RPBE ΔSCF on r2SCAN+rVV10 geometries predicts that a C atom (bonded to 3 H and B, and to Ti of the surface; one of 2 alike) of intact adsorbed BMe3 on pristine C54 TiSi$_2$(001) (coverage 0.64 per nm²) (remark: not checked against measurements; the thin slab distorts; the surface is metastable, as it has a lower form; a bond of the surface opens) has a core-level C 1s binding-energy shift (relative to C bonded to 3 H and B in gaseous BMe3, after adding the adsorbate-free surface's work function) of -1.92 eV. harmonic transition-state theory on rev-vdW-DF2 gives the loss of one H atom from adsorbed CH$_2$C(O)CHC(CH)O to the Ir(100) surface, leaving CHC(O)CHC(CH)O* and H* (remark: this method missed its lab check on barriers) a log10 of the forward rate constant in s⁻¹ at 200 °C of 8.4, a log10 of the forward rate constant in s⁻¹ at 300 °C of 9.2, a log10 of the forward rate constant in s⁻¹ at 400 °C of 9.8 and a log10 of the reverse reaction rate per site in s⁻¹ at unit coverages and 300 °C of 6.8.